Calculations on hexagonal SmCsS2 (P6_3/mmc) with r2SCAN+rVV10 yield a ΔEf of -2.16 eV per atom.
Calculations on tetragonal Be3LiNaO4 (I4_1/a) with r2SCAN meta-GGA yield a ΔEf of -2.58 eV per atom.
Calculations on rhombohedral N6H24Tl3Mg8RuF27 (R3) (ISPIN = 1) with HSE06 hybrid DFT yield a ΔEf of -1.97 eV per atom.
Calculations on hexagonal ordered W0.5Mo0.5SeS (P-6m2) with r2SCAN+rVV10 yield a ΔEf of -0.82 eV per atom.
With r2SCAN meta-GGA, we obtain for monoclinic AuBiO2 (C2/c) a ΔEf of -0.73 eV per atom.
Calculations on Ca6Bi2S9 (P-3m1) with r2SCAN+rVV10 yield a ΔEf of -1.87 eV per atom.
Calculations on orthorhombic AlLi3GeSe5 (Pna2_1) with r2SCAN meta-GGA yield a ΔEf of -1.05 eV per atom.
Calculations on Mo5As2P4 (R3m) with r2SCAN meta-GGA yield a ΔEf of -0.54 eV per atom.